monoclinic C₁₀H₁₂BN₃O₂ (Pc) | r²SCAN+rVV10 | Vzz at the B nucleus: -1.33 ×10²¹ V/m² | EFG asymmetry parameter η at the B site: 0.78 | magnitude of the B quadrupole coupling constant: 1.30 MHz | frequency of the uppermost B NQR line: 0.714 MHz